Calculated properties

Compound & Space group & Case & Method & Remark & Result \\
\hline
amorphous In-Ga-Zn oxide (In:Ga:Zn = 4:1:1) & - & O atom (bonded to 4 In at 2.13 to 2.28 Å) (the lower in coupling of 2 such), defect-free, quenched sample 2 & HSE06 on r²SCAN geometries & such values missed their lab check; a learned potential made the glass & ¹⁷O quadrupole coupling C_Q (eQV_zz/h) -1.89 MHz \\
single antimony atom substituted into the rhodium lattice 1.8 Å beneath the (100) face & - & - & RPBE on rescaled rev-vdW-DF2 geometries & the same calculation in rev-vdW-DF2 missed its lab check on pure metals & Sb-on-Rh defect formation energy E_f (chemical potentials: gas-phase SbH3 − 3/2 H2 for Sb, elemental solid for Rh) -1.46 eV; E_segr from a like site at 3.7 Å depth to this site (negative if exothermic) -0.15 eV \\
amorphous InGaZnO4 & - & H atom (of a hydroxyl; nearest O at 0.981 and 1.80 Å; its O has Ga at 2.02 Å (which has 6 O), In at 2.23 Å (5 O), In at 2.48 Å (5 O)) at interstitial H (charge +1; as a hydroxyl; nearest metals In at 2.3 Å, Ga at 2.4 Å, In at 2.5 Å, Ga at 2.6 Å and Ga at 2.9 Å) & LAK on r²SCAN geometries & such values missed their lab check, which had only other elements; a learned potential made the glass & ²H QCC (C_Q) 0.240 MHz; EFG tensor asymmetry 0.04 \\
CoAl & #221 & O bound to the Co vacancy, O with 1 Co and 4 Al neighbors, including Co vacancy formation, chemical potentials from gaseous O2 for O and the pure element for Co & r²SCAN+rVV10 on rescaled r²SCAN geometries & not checked against measurements; run without spin, though r2SCAN would give the crystal moments & heat of solution without zero-point correction -1.05 eV; solution energy including r2SCAN zero-point energy -1.02 eV \\
bixbyite In2O3 & - & pair made of a Mg atom occupying an In lattice site and a vacancy on the O sublattice, charge +1, on the In site with 6 O at 2.13 to 2.23 Å, atom: Mg with 5 O at 2.01 to 2.13 Å, part of the defect & HSE06 ΔSCF on r²SCAN geometries & such values missed their lab check, which had only other elements; the frozen core may make Mg's shifts 10 to 20% too large & Mg 2p core-level binding energy shift relative to substitutional Mg on the In site in charge state -1 0.81 eV \\
amorphous Al2O3 with 7.2 OH per nm² & - & surface Al atom (bonded to 5 O; 1.9 Å below the adsorbate-free surface's top heavy atom) beside intact adsorbed AlMe2(OiPr), coverage 0.90 per nm² & PBEsol ΔSCF on r²SCAN+rVV10 geometries & its lab check passed, but had no case like this; one small patch, and a learned potential made the glass; the surface is metastable, as it has a lower form; its calibration, in a metal, may not carry over; a bond of the surface opens & Al 2p3/2 core-level binding energy (CLBE, from the surface's pre-adsorption vacuum level, aligned to one measured peak) 79.57 eV \\
(101) face of alpha-cristobalite SiO2 carrying 4.9 hydroxyls per square nanometre as single silanols & - & surface O atom (bonded to Si, and to Hf of the adsorbate; 0.2 Å below the adsorbate-free surface's top heavy atom) beside the adsorbed product of the step O-Hf(C5H5)(NMe2)2* + H → O-Hf(C5H5)(NMe2)(NMeCH2)* + H2 (earlier: HfCp(NMe2)3 binds at O-H and loses NMe2 as HNMe2), surface coverage 0.61 nm⁻² & r²SCAN ΔSCF on r²SCAN+rVV10 geometries & its lab check passed, but had no case like this; the product may have lower forms & O 1s core-level binding energy (CLBE, from the surface's pre-adsorption vacuum level, aligned to one measured peak) 536.54 eV; O 1s core-level shift with respect to the substrate line -1.43 eV; initial-state contribution to the substrate-referenced oxygen 1s binding-energy shift -0.66 eV; final-state component of the O 1s CLS (referenced to the substrate line) -0.77 eV \\
bare hexagonal La2O3(0001) & - & C atom (in C2H3O2; bonded to 2 O and C, and to La of the surface) of reacted acetic acid (split into C2H3O2 (on La) and H (on O)), coverage 0.83 per nm² & r²SCAN ΔSCF on r²SCAN+rVV10 geometries & not checked against measurements; other products may be lower & initial-state C 1s binding energy shift with respect to C bound to 2 O and another C in gaseous AcOH -0.17 eV \\
bare CoSi2(111), ending in a Si-Co-Si trilayer & - & O atom (bonded to C) of intact adsorbed CO, coverage 0.91 per nm² & r²SCAN+rVV10 & - & length of the O–C bond 1.15 angstrom; height along the surface normal, measured from the adsorbate-free slab's topmost heavy atom 2.6 angstrom \\
Cu_3 cluster on TiN(111) with NH at 100% of the next-layer N sites & - & most stable configuration found, no reaction with the surface & RPBE & the same calculation in r2SCAN+rVV10 missed its lab check; an idealized termination & Eb/n relative to isolated adatoms (positive = attractive) 0.56 eV; binding energy of one atom to the rest of the adsorbed cluster, relative to an isolated adatom (positive if bound) 0.97 eV; E_f/atom, referenced to the bulk metal 1.46 eV; cohesive energy per atom of the adsorbed cluster, including its bonding to the surface, vs. free atoms (positive = bound) 1.58 eV \\
reaction [Fe(H2O)6]³⁺ + C6H5O⁻ ⇌ [Fe(C6H5O)(H2O)5]²⁺ + H2O in aqueous solution & - & ligand, in any protonation state: phenolate & r²SCAN-D4/SMD//B3LYP-D4 with no outer waters & the same calculation in ωB97M-V/SMD missed its lab check; the method's mean absolute error on like measurements is 8.8 log units; a ligand is largely a radical, so the oxidation state is only formal & log10 of the association constant at 25 °C 26.8 \\
a free-standing (010) film of 7 cation layers cut from polar orthorhombic (Pca21) Hf0.5Zr0.5O2 & - & polar axis c, Hf and Zr in alternate planes, bare & r²SCAN+rVV10 & not checked against measurements & fraction of the bulk polar displacement present at the slab centre, along the bulk polar direction 102 %; in-plane cation–anion polar displacement magnitude δ∥ at the film center 0.295 angstrom; unsigned cation–anion polar displacement along the film normal at mid-thickness 0.002 angstrom \\
a 5-atom Pt cluster on Cu(100) & - & unreacted with the surface & DFT-PBEsol & the same calculation in r2SCAN+rVV10 missed its lab check; a larger cell may hold a lower, longer shape & energy of the heaped or upright form less the flat-lying form 1.43 eV \\
Mo & Im-3m & Mn on Mo's site next to a vacancy of Mo, in the lowest form on its migration path & DFT-r2SCAN & - & site-projected magnetic moment at the solute, μ_solute 3.4 μ_B; defect-induced change in total magnetic moment 3.0 μ_B \\
clean GaN(10-10) & - & recoil ejection of N from the surface, kick 25° from the outward normal at a random open azimuth to the N atom, which has 3 N-Ga bonds to the surface and is outermost, 0.99 nm² cell at 0 K & DFT-r2SCAN & not checked against measurements & unrelaxed removal energy of neutral N (all atoms fixed) 6.89 eV \\
SiF2N(CH3)2* → N(CH3)2* + SiF2* reaction on nickel-terminated δ-Ni2Si(100) (axes b < a < c) & - & - & harmonic transition-state theory on RPBE//rev-vdW-DF2 & a lower minimum than the products' lies just after the saddle & log10 of the site-normalized backward rate constant in s⁻¹ at unit coverages, 300 °C 9.2 \\
Si/Ti-terminated Ti5Si3(0001) with adsorbed SiF2 & - & - & detailed balance with unit sticking on RPBE//rev-vdW-DF2 & the same calculation in rev-vdW-DF2 missed its lab check on binding energies; the program warned about an electronic state & lg(k_des/s⁻¹) at T = 200 °C -2.4; lg(k_des/s⁻¹) at T = 300 °C 1.0; lg(k_des/s⁻¹) at T = 400 °C 3.4 \\
alpha-AlF3 (01-12) slab with one surplus AlF3 formula unit on the surface & - & reaction Al* + 3 F* + NH3(g) → AlF3(NH3)(g) at the added Al atom (originally bonded to 5 F), surface area of 1.92 nm² per cell & rev-vdW-DF2//r²SCAN+rVV10 & not checked against measurements & overall reaction energy, normalized per atom removed 1.15 eV \\
Al/Sc-terminated Al3Sc(111) with adsorbed Al(CH3)2Br & - & - & RPBE//rev-vdW-DF2 & the same calculation in rev-vdW-DF2 missed its lab check; some starts fell apart, so it may be short-lived & adsorption energy, with more negative values meaning stronger binding -0.60 eV; ΔE_form (ref. Al(s), HBr(g), CH4(g), H2(g)) -0.36 eV \\
gadolinium-doped wurtzite GaN (33.3% of cation sites) & - & (0001) film, 0% biaxial strain, one Ga32Gd16N48 SQS, single-domain & DFT-r2SCAN & the same calculation in r2SCAN+rVV10 missed its lab check & piezoelectric charge constant d33,f of a clamped film, perpendicular to the film plane 6.83 pm/V \\
Sr3Ti2O7:Pb (Ruddlesden-Popper structure, 2 Pb in place of Sr per 2 f.u.) & - & lowest arrangement found, stress-free, space group P-1, the ideal Ruddlesden-Popper cell's axes a ≤ b & DFT-PBEsol & not checked against measurements & unit-cell edge length a 3.881 angstrom; lattice constant b 3.917 angstrom; c lattice parameter 20.447 angstrom; unit-cell volume per formula unit (V/Z) 155.32 Å3; average inter-octahedral bond angle at the shared anions 171.9 deg; largest absolute difference between a cell angle and 90° 1.9 deg \\
gas-phase dissociation AlH(OEt) → AlH + OEt & - & - & r²SCAN-D4//ωB97X-D3(BJ) & not checked against measurements; a structure keeps a stray imaginary mode & BDE(0 K) 3.54 eV \\
cleavage of the Ti-N bond by aqueous F⁻ in the Ti(OH)3-NHTi(OH)3 cluster model of an oxidized Ti nitride surface & - & with 3 extra explicit water molecules and 1 M etchant, route where the new group first attaches to the metal & LC-ωPBE-D3(BJ)/SMD//B3LYP-D4 & this method missed its lab check; includes the metal's uptake of water; the metal may hold too few waters; forms with a further bridge, which can be much lower, were left out & Gibbs free energy of the reactant complex relative to the separated reactants at 25 °C -7.0 kJ mol⁻¹; G(TS1) − G(separated reactants) for Ti–F formation at 25 °C 0.3 kJ mol⁻¹; G(intermediate) − G(separated reactants) at 25 °C (bond intact, new non-aqua ligand on the metal) -34.5 kJ mol⁻¹; Gibbs free energy of TS2 (Ti–N bond cleavage) relative to the separated reactants at 25 °C -9.6 kJ mol⁻¹; Gibbs free energy of the product complex relative to the separated reactants at 25 °C -70.7 kJ mol⁻¹ \\
H2F3⁻-mediated Si–O bond scission in the SiO2 model cluster Si(OH)3-OSiH3 in water & - & 3 extra explicit H2O, [etchant] = 1 M, associative pathway & ωB97M-V/SMD//B3LYP-D4 & this method missed its lab check; in ωB97M-V/SMD it lies below a neighboring minimum, so is no barrier from that side & ΔG(TS4) vs. separated reactants (Si–O cleavage, 25 °C) 33.2 kJ mol⁻¹ \\
hydrogen interstitial defect in amorphous In-Ga-Zn oxide of metal composition In:Ga:Zn = 3:2:1 & - & S5 (174-atom structural model) & r²SCAN + transition-state theory & a learned potential made the glass; not checked against measurements & ratio of proton to deuteron diffusion coefficients at 100 °C 2.5; ratio of proton to deuteron diffusion coefficients at 200 °C 2.1; ratio of proton to deuteron diffusion coefficients at 300 °C 1.9; ratio of proton to deuteron diffusion coefficients at 400 °C 1.8 \\
unimolecular decomposition of SrI2(g) to SrI(g) and I(g) & - & - & PBE0-D3(BJ)//ωB97X-D3(BJ) & not checked against measurements & BDE(0 K) 3.62 eV \\
beta-Si3N4 & P63/m & interstitial C, charge +3, spin 1/2, about Cs symmetry, nucleus: N with 3 Si at 1.72 to 1.75 Å, 2.61 Å from the atom with the most spin & DFT-HSE06 & - & net p-electron spin within the atom's projector augmented-wave sphere 0.010 electrons \\
Mo/N-terminated β-Mo2N(001) with an adsorbed layer of CH3 & - & in-plane cell area 1.08 nm² & rev-vdW-DF2 & not checked against measurements; the surface itself rearranges & average adsorption energy per adsorbate at a coverage of 13.0 nm⁻² (negative if bound) -1.26 eV \\
the gas-phase dissociation GeMe3(acac) → GeMe3 + acac & - & acac: acetylacetonato & PBE0-D3(BJ)//ωB97X-D3(BJ) & not checked against measurements & BDE(0 K) 3.21 eV \\
Si(110), with one H on each top Si atom & - & reaction Si-H* + SiH3Me → Si-SiH2Me* + H2 (SiH3Me = methylsilane), 1.25 nm² cell, gas at 10 Pa & transition-state theory on HSE06-D3(BJ)//r²SCAN+rVV10 & r2SCAN+rVV10 missed its lab check on sticking probabilities; a lower path may exist & Arrhenius activation energy at 250 °C, relative to the adsorbed state 2.38 eV; log10 of the rate constant from the adsorbed state in s⁻¹ at 250 °C -11.1; log10 of the backward rate constant (s⁻¹) at 250 °C -13.1; decadic logarithm of the reaction probability per incident molecule at 250 °C -24.0 \\
BCl adsorbed on Ru(0001) already carrying 23.6 B adatoms per square nanometre & - & in-plane cell area 1.02 nm² & optB88-vdW//rev-vdW-DF2 & the same calculation in rev-vdW-DF2 missed its lab check on clean surfaces; the surface itself rearranges; the layer has a lower arrangement that the search missed; the search may have missed a lower arrangement of the layer & reaction energy to form it from the gases BH3, HCl and H2 -2.56 eV; change in adsorption energy relative to the clean surface (positive = weaker binding) -0.06 eV \\
amorphous HfO2 on amorphous In3GaZn2O8 & - & O atom (bonded to 1 H at 0.98 Å, 1 Ga at 1.93 Å and 1 In at 2.24 Å; bonded to the added H; 6.1 Å into the amorphous In3GaZn2O8 from the interface) at Sn on In's site with added H (charge +2; 4.4 Å into the amorphous In3GaZn2O8 from the interface) in a stack & HSE06 ΔSCF & atoms' shifts narrowly missed their lab check; one small model of the interface & ΔBE (O 1s, same atom, with defect minus without) 2.67 eV \\